Simulation summary

formula  system  functional  remark  initial-state O 1s core-level binding energy shift relative to the O average in the defect-free film [eV]  initial-state O 1s core-level binding energy shift relative to the same atom in the defect-free structure [eV]
a-In–Ga–Zn–O with cation ratio In:Ga:Zn = 4:2:3  O atom (bonded to 1 In and 2 Ga; 1.82 Å from the defect) at interstitial H (charge -1; as a hydroxyl; nearest metals Zn at 2.3 Å, Ga at 2.5 Å, Zn at 2.6 Å, In at 2.8 Å and Zn at 2.9 Å)  r2SCAN  not checked against measurements; a learned potential made the glass; it may ionize in a larger cell; metals trap two of the electrons, and in HSE06 such forms are almost never as stable as charge +1; includes a lasting rearrangement of the glass; without the cell's charged background, about 0.2 eV higher per unit of positive charge; with the core hole its sign may differ  0.55  0.33
a-InGaZnO4 (low density, 5.53 g/cc)  O atom (bonded to 1 In, 1 Ga and 1 Zn; 3.69 Å from the defect) at interstitial H (charge -1; as a hydroxyl; nearest metals Ga at 2.4 Å, Zn at 2.5 Å, Ga at 2.7 Å, In at 2.9 Å and Zn at 3.0 Å)  r2SCAN  not checked against measurements; a learned potential made the glass; metals trap two of the electrons, and in HSE06 such forms are almost never as stable as charge +1; includes a lasting rearrangement of the glass; without the cell's charged background, about 0.2 eV higher per unit of positive charge; with the core hole its sign may differ  -0.56  -0.08
Ga-Zn-O in the amorphous phase (Ga:Zn at. ratio 1:5)  O atom (bonded to 1 Ga and 2 Zn; 3.40 Å from the defect) at interstitial H (charge +1; as a hydroxyl; nearest metals Zn at 2.4 Å, Zn at 2.6 Å, Zn at 2.6 Å, Zn at 2.6 Å and Zn at 2.7 Å)  r2SCAN  not checked against measurements; a learned potential made the glass; without the cell's charged background, about 0.2 eV higher per unit of positive charge; with the core hole its sign may differ  -0.14  -0.02
a-In–Ga–Zn–O with cation ratio In:Ga:Zn = 1:4:1  O atom (bonded to 3 In; 2.80 Å from the defect) at interstitial H (charge +1; as a hydroxyl; nearest metals Ga at 2.4 Å, Ga at 2.5 Å, Ga at 2.6 Å, Ga at 2.6 Å and In at 2.7 Å)  r2SCAN  not checked against measurements; a learned potential made the glass; without the cell's charged background, about 0.2 eV higher per unit of positive charge; with the core hole its sign may differ  -0.26  0.07
In-Ga-O in the amorphous phase (In:Ga at. ratio 1:1)  O atom (bonded to 4 In; to 3 In without the defect; 2.75 Å from the defect) at interstitial H (charge +1; as a hydroxyl; nearest metals In at 2.7 Å, Ga at 2.7 Å, In at 2.7 Å, Ga at 2.8 Å and In at 2.9 Å)  r2SCAN  not checked against measurements; a learned potential made the glass; includes a lasting rearrangement of the glass; without the cell's charged background, about 0.2 eV higher per unit of positive charge; with the core hole its sign may differ  0.52  0.77
a-In–Ga–Zn–O with cation ratio In:Ga:Zn = 1:3:2  O atom (bonded to 2 Ga and 1 Zn; 2.64 Å from the defect) at an O vacancy (charge +2; the missing O was bonded to 2 In and 1 Ga; nearest metals Ga at 2.0 Å, Ga at 2.4 Å, In at 2.4 Å, In at 3.0 Å and Ga at 3.0 Å)  r2SCAN  not checked against measurements; a learned potential made the glass; includes a lasting rearrangement of the glass; without the cell's charged background, about 0.2 eV higher per unit of positive charge; with the core hole its sign may differ  -0.40  0.16
a-In–Ga–Zn–O with cation ratio In:Ga:Zn = 3:1:1  O atom (bonded to 3 In and 1 Zn; 3.37 Å from the defect) at an O vacancy holding one H (charge +1; as H on metal; the missing O was bonded to 1 In and 3 Zn; nearest metals In at 2.0 Å, Zn at 2.1 Å, Zn at 2.2 Å, Zn at 2.7 Å and Zn at 3.2 Å)  r2SCAN  not checked against measurements; a learned potential made the glass; without the cell's charged background, about 0.2 eV higher per unit of positive charge; with the core hole its sign may differ  0.04  0.07
In-Zn-O in the amorphous phase (In:Zn at. ratio 1:3)  O atom (bonded to 2 In and 2 Zn; 2.10 Å from the defect) at interstitial H (charge +1; as a hydroxyl; nearest metals Zn at 2.2 Å, Zn at 2.3 Å, In at 2.7 Å, In at 2.8 Å and Zn at 2.9 Å)  r2SCAN  not checked against measurements; a learned potential made the glass; without the cell's charged background, about 0.2 eV higher per unit of positive charge; with the core hole its sign may differ  -0.17  0.17
a-In–Ga–Zn–O with cation ratio In:Ga:Zn = 2:1:1  O atom (bonded to 2 In and 1 Ga; 2.50 Å from the defect) at an O vacancy holding one H (charge +1; as H on metal; the missing O was bonded to 1 In and 2 Ga; nearest metals Ga at 1.8 Å, In at 2.0 Å, Ga at 2.7 Å, Zn at 3.2 Å and In at 3.3 Å)  r2SCAN  not checked against measurements; a learned potential made the glass; without the cell's charged background, about 0.2 eV higher per unit of positive charge; with the core hole its sign may differ  -0.23  -0.14
amorphous In-Ga-Zn oxide (In:Ga:Zn = 2:2:1)  O atom (bonded to 1 In and 2 Ga; 3.40 Å from the defect) at interstitial H (charge -1; as H on metal; nearest metals Ga at 1.7 Å, Zn at 1.8 Å, Zn at 2.7 Å, Ga at 3.0 Å and Ga at 3.1 Å)  r2SCAN  not checked against measurements; a learned potential made the glass; usually not the lowest form at this charge; without the cell's charged background, about 0.2 eV higher per unit of positive charge; with the core hole its sign may differ  -0.63  -0.20
a-In–Ga–Zn–O with cation ratio In:Ga:Zn = 2:1:2  O atom (bonded to 1 In and 3 Zn; 2.58 Å from the defect) at interstitial H (charge -1; as H on metal; nearest metals Zn at 1.5 Å, Zn at 1.9 Å, Zn at 2.3 Å, In at 2.7 Å and Zn at 3.3 Å)  r2SCAN  not checked against measurements; a learned potential made the glass; usually not the lowest form at this charge; includes a lasting rearrangement of the glass; without the cell's charged background, about 0.2 eV higher per unit of positive charge; with the core hole its sign may differ  -0.48  -0.39
amorphous Ga2O3  O atom (bonded to 3 Ga; 3.25 Å from the defect) at an O vacancy (charge +2; the missing O was bonded to 3 Ga; nearest metals Ga at 2.4 Å, Ga at 2.4 Å, Ga at 3.0 Å, Ga at 3.2 Å and Ga at 3.5 Å)  r2SCAN  not checked against measurements; a learned potential made the glass; includes a lasting rearrangement of the glass; without the cell's charged background, about 0.2 eV higher per unit of positive charge; with the core hole its sign may differ  -0.13  -0.15
In-Zn-O in the amorphous phase (In:Zn at. ratio 1:2)  O atom (bonded to 3 In and 1 Zn; 3.09 Å from the defect) at an O vacancy holding one H (charge -1; as H on metal; the missing O was bonded to 2 In and 2 Zn; nearest metals Zn at 1.9 Å, Zn at 2.0 Å, In at 2.2 Å, In at 2.4 Å and Zn at 3.3 Å)  r2SCAN  not checked against measurements; a learned potential made the glass; it may ionize in a larger cell; metals trap two of the electrons, and in HSE06 such forms are almost never as stable as charge +1; without the cell's charged background, about 0.2 eV higher per unit of positive charge; with the core hole its sign may differ  0.08  0.14
amorphous In-Ga-Zn oxide (In:Ga:Zn = 1:1:4)  O atom (bonded to 1 In and 3 Zn; 3.93 Å from the defect) at interstitial H (charge -1; as H on metal; nearest metals Zn at 1.6 Å, Zn at 2.0 Å, Zn at 2.5 Å, Zn at 2.7 Å and Zn at 3.1 Å)  r2SCAN  not checked against measurements; a learned potential made the glass; usually not the lowest form at this charge; without the cell's charged background, about 0.2 eV higher per unit of positive charge; with the core hole its sign may differ  0.20  -0.04
In-Zn-O in the amorphous phase (In:Zn at. ratio 1:1)  O atom (bonded to 1 In and 3 Zn; 3.23 Å from the defect) at an O vacancy holding one H (charge -1; as H on metal; the missing O was bonded to 3 In and 1 Zn; nearest metals In at 1.7 Å, In at 2.3 Å, In at 2.5 Å, In at 2.5 Å and Zn at 3.5 Å)  r2SCAN  not checked against measurements; a learned potential made the glass; it may ionize in a larger cell; metals trap two of the electrons, and in HSE06 such forms are almost never as stable as charge +1; without the cell's charged background, about 0.2 eV higher per unit of positive charge; with the core hole its sign may differ  -0.23  0.10
a-In–Ga–Zn–O with cation ratio In:Ga:Zn = 5:1:6  O atom (bonded to 2 In and 1 Zn; 2.49 Å from the defect) at an O vacancy holding one H (charge +1; as H on metal; the missing O was bonded to 2 In and 2 Zn; nearest metals Zn at 2.0 Å, In at 2.3 Å, Zn at 2.4 Å, In at 2.5 Å and Zn at 2.9 Å)  r2SCAN  not checked against measurements; a learned potential made the glass; without the cell's charged background, about 0.2 eV higher per unit of positive charge; with the core hole its sign may differ  0.06  0.27
a-In–Ga–Zn–O with cation ratio In:Ga:Zn = 1:1:2  O atom (bonded to 2 In and 2 Zn; 3.62 Å from the defect) at an O vacancy holding two H (charge +2; as one H on metal and a hydroxyl; the missing O was bonded to 3 In and 1 Zn; nearest metals Zn at 1.9 Å, In at 2.0 Å, In at 2.3 Å, In at 2.9 Å and Zn at 3.7 Å)  r2SCAN  not checked against measurements; a learned potential made the glass; without the cell's charged background, about 0.2 eV higher per unit of positive charge; with the core hole its sign may differ  0.47  0.48
amorphous In-Ga-Zn oxide (In:Ga:Zn = 10:1:1)  O atom (bonded to 3 In; 2.76 Å from the defect) at interstitial H (charge -1; as a hydroxyl; nearest metals In at 2.4 Å, In at 2.5 Å, In at 2.6 Å, In at 2.7 Å and In at 2.9 Å)  r2SCAN  not checked against measurements; a learned potential made the glass; the structure isn't a minimum in HSE06; it may ionize in a larger cell; metals trap two of the electrons, and in HSE06 such forms are almost never as stable as charge +1; includes a lasting rearrangement of the glass; without the cell's charged background, about 0.2 eV higher per unit of positive charge; with the core hole its sign may differ  0.06  0.22
amorphous In2O3 (a-In2O3)  O atom (bonded to 4 In; to 3 In without the defect; 3.17 Å from the defect) at interstitial H (charge -1; as a hydroxyl; nearest metals In at 2.7 Å, In at 2.9 Å, In at 2.9 Å, In at 3.0 Å and In at 3.2 Å)  r2SCAN  not checked against measurements; a learned potential made the glass; the structure isn't a minimum in HSE06; it may ionize in a larger cell; metals trap two of the electrons, and in HSE06 such forms are almost never as stable as charge +1; includes a lasting rearrangement of the glass; without the cell's charged background, about 0.2 eV higher per unit of positive charge; with the core hole its sign may differ  0.25  0.20